When the (110) surface of Ba4SrZn5 (P4/mmm) (11.2 Å film) is calculated with DFT (r2SCAN), the mean nearest-neighbour distance is 3.324 Å, the distance between the top and bottom atomic planes of the slab is 8.825 Å and the minimum atomic pair distance r_min is 3.212 Å.

We ran hybrid DFT (HSE06) on Mg5ZnO6 (110) (P-4m2) (7.9 Å film) and found that its mean nearest-neighbour distance is 1.895 Å, its distance between the top and bottom atomic planes of the slab is 5.883 Å and its minimum atomic pair distance r_min is 1.820 Å.

We ran DFT (r2SCAN) on CaRhSi (101) (P4/nmm) (14.0 Å film) and found that its mean nearest-neighbour distance is 2.550 Å, its distance between the top and bottom atomic planes of the slab is 13.50 Å and its minimum atomic pair distance r_min is 2.301 Å.

When a slab model of the (100) surface of BaYb2NiO5 (about 7 Å thick, with Co for the outermost Ni) is calculated with DFT (PBEsol), the mean nearest-neighbour distance is 2.105 Å, the thickness d from the bottommost to the topmost atom is 6.176 Å and the d_NN between a substituted site and the rest of the film is 1.919 Å.

We ran hybrid DFT (HSE06) on the (11-20) surface plane of MgSnO3 (magnesium metastannate) (R3c) (10.5 Å film) and found that its mean nearest-neighbour distance is 1.999 Å, its distance between the top and bottom atomic planes of the slab is 9.938 Å and its minimum atomic pair distance r_min is 1.903 Å.

We ran DFT (PBEsol) on a slab model of the (010) surface of VMo3 (about 9 Å thick ({110} on the underlying cubic axes), with Ti for the outermost V) and found that its mean nearest-neighbour distance is 2.629 Å, its thickness d from the bottommost to the topmost atom is 6.562 Å and its d_NN between a substituted site and the rest of the film is 2.688 Å.

We ran DFT (r2SCAN) on Ta5W2 (0001) (R-3m) (13.0 Å film) and found that its mean nearest-neighbour distance is 2.694 Å, its distance between the top and bottom atomic planes of the slab is 11.63 Å and its minimum atomic pair distance r_min is 2.597 Å.

When Fr4RbBr5 (010) (Immm) (7.3 Å film) is calculated with hybrid DFT (HSE06), the mean nearest-neighbour distance is 3.587 Å, the distance between the top and bottom atomic planes of the slab is 4.097 Å and the minimum atomic pair distance r_min is 3.437 Å.

When a (110) film of SrCaMgP2 (about 8 Å thick (on the ordered crystal's own axes), with Ba for the outermost Ca) is calculated with DFT (PBEsol), the mean nearest-neighbour distance is 2.664 Å, the thickness d from the bottommost to the topmost atom is 8.557 Å and the d_NN between a substituted site and the rest of the film is 2.899 Å.

When TiRu2Ni3Al4 (110) (P4mm) (4.2 Å film) is calculated with DFT (r2SCAN), the mean nearest-neighbour distance is 2.452 Å, the distance between the top and bottom atomic planes of the slab is 2.326 Å and the minimum atomic pair distance r_min is 2.404 Å.

When PtSeTe (010) (C2/m) (8.0 Å film) is calculated with DFT (PBEsol), the mean nearest-neighbour distance is 2.504 Å, the distance between the top and bottom atomic planes of the slab is 6.014 Å and the minimum atomic pair distance r_min is 2.404 Å.

When an ultrathin sheet of TiSn2S6 (P-31m) (1 layer) is calculated with HSE06+D3, the mean nearest-neighbour distance is 2.478 Å, the thickness d from the bottommost to the topmost atom is 2.859 Å and the lattice parameter along the a axis is 6.218 Å.

We ran DFT (r2SCAN) on CaRuRhAs2 (100) (I-4m2) (6.1 Å film) and found that its mean nearest-neighbour distance is 2.538 Å, its distance between the top and bottom atomic planes of the slab is 4.331 Å and its minimum atomic pair distance r_min is 2.364 Å.

When ordered Ba0.5Ca0.5Ni2Ge (11-20) (P-6m2) (4.1 Å film) is calculated with DFT (r2SCAN), the mean nearest-neighbour distance is 2.454 Å, the distance between the top and bottom atomic planes of the slab is 2.755 Å and the minimum atomic pair distance r_min is 2.288 Å.

When the (001) surface of TiNiAs (Pnma) (10.6 Å film) is calculated with DFT (r2SCAN), the mean nearest-neighbour distance is 2.439 Å, the distance between the top and bottom atomic planes of the slab is 9.319 Å and the minimum atomic pair distance r_min is 2.327 Å.

We ran DFT (r2SCAN) on the (110) surface of Sc2HfPd3Ge3 (Amm2) (5.5 Å film) and found that its mean nearest-neighbour distance is 2.568 Å, its distance between the top and bottom atomic planes of the slab is 4.916 Å and its minimum atomic pair distance r_min is 2.427 Å.

When a sheet of Sb2SeTe2 (P21/m) (1 layer) is calculated with HSE06+D3, the mean nearest-neighbour distance is 2.817 Å, the thickness d from the bottommost to the topmost atom is 7.597 Å, the lattice parameter along the a axis is 4.160 Å and the unit cell dimension b is 7.237 Å.

When an ultrathin sheet of Hf3VS2Se6 (Cm) (1 layer) is calculated with r²SCAN+D3(BJ), the mean nearest-neighbour distance is 2.545 Å, the thickness d from the bottommost to the topmost atom is 3.169 Å, the lattice parameter along the a axis is 3.681 Å and the unit cell dimension b is 12.59 Å.

When the (010) surface of U2SbAsSe2 (P21/m) (8.0 Å film) is calculated with DFT (PBEsol), the mean nearest-neighbour distance is 2.809 Å, the distance between the top and bottom atomic planes of the slab is 6.459 Å and the minimum atomic pair distance r_min is 2.705 Å.

We ran DFT (r2SCAN) on the (100) surface of Au6Ag2Zn3 (C2/m) (4.6 Å film) and found that its mean nearest-neighbour distance is 2.655 Å, its distance between the top and bottom atomic planes of the slab is 3.527 Å and its minimum atomic pair distance r_min is 2.537 Å.

When Co5NiGa6 (010) (Cmmm) (18.1 Å film) is calculated with DFT (PBEsol), the mean nearest-neighbour distance is 2.434 Å, the distance between the top and bottom atomic planes of the slab is 16.48 Å and the minimum atomic pair distance r_min is 2.364 Å.

We ran DFT (r2SCAN) on TaNbWSi6 (100) (Fmm2) (6.9 Å film) and found that its mean nearest-neighbour distance is 2.565 Å, its distance between the top and bottom atomic planes of the slab is 4.663 Å and its minimum atomic pair distance r_min is 2.474 Å.

When the (110) surface plane of RuB2 (ruthenium diboride) (Pmmn) (7.3 Å film) is calculated with DFT (r2SCAN), the mean nearest-neighbour distance is 1.884 Å, the distance between the top and bottom atomic planes of the slab is 5.540 Å and the minimum atomic pair distance r_min is 1.732 Å.

When ordered Ga0.6Al0.4P0.8Sb0.2 (010) (Cm) (7.9 Å film) is calculated with hybrid DFT (HSE06), the mean nearest-neighbour distance is 2.365 Å, the distance between the top and bottom atomic planes of the slab is 6.970 Å and the minimum atomic pair distance r_min is 2.318 Å.

We ran hybrid DFT (HSE06) on the (100) surface of tetragonal zircon BiVO4 (I41/amd) (7.3 Å film) and found that its mean nearest-neighbour distance is 1.777 Å, its distance between the top and bottom atomic planes of the slab is 6.141 Å and its minimum atomic pair distance r_min is 1.620 Å.

We ran DFT (r2SCAN) on the (11-20) surface of MoRuGe (P-6m2) (8.4 Å film) and found that its mean nearest-neighbour distance is 2.506 Å, its distance between the top and bottom atomic planes of the slab is 6.812 Å and its minimum atomic pair distance r_min is 2.392 Å.

We ran DFT (r2SCAN) on the (010) surface of GeO2 (Cc) (13.4 Å film) and found that its mean nearest-neighbour distance is 1.733 Å, its distance between the top and bottom atomic planes of the slab is 10.70 Å and its minimum atomic pair distance r_min is 1.696 Å.

When Zr2TiRuN4 (010) (P2_1/m) (6.4 Å film) is calculated with DFT (r2SCAN), the mean nearest-neighbour distance is 2.008 Å, the distance between the top and bottom atomic planes of the slab is 5.200 Å and the minimum atomic pair distance r_min is 1.923 Å.

We ran DFT (r2SCAN) on Sc3NiC4 (100) (Immm) (3.4 Å film) and found that its mean nearest-neighbour distance is 1.766 Å, its distance between the top and bottom atomic planes of the slab is 3.511 Å and its minimum atomic pair distance r_min is 1.379 Å.

When PdNi2Au3Sn6 (10-10) (P-3m1) (3.6 Å film) is calculated with DFT (r2SCAN), the mean nearest-neighbour distance is 2.596 Å, the distance between the top and bottom atomic planes of the slab is 2.171 Å and the minimum atomic pair distance r_min is 2.533 Å.

We ran hybrid DFT (HSE06) on the (10-11) surface plane of CaHfO3 (calcium hafnate) (R-3) (9.1 Å film) and found that its mean nearest-neighbour distance is 2.043 Å, its distance between the top and bottom atomic planes of the slab is 8.533 Å and its minimum atomic pair distance r_min is 1.898 Å.

When an ultrathin sheet of NpOI (P4/nmm) (1 layer) is calculated with rVV10, the mean nearest-neighbour distance is 2.703 Å, the thickness d from the bottommost to the topmost atom is 6.097 Å and the lattice parameter along the a axis is 4.053 Å.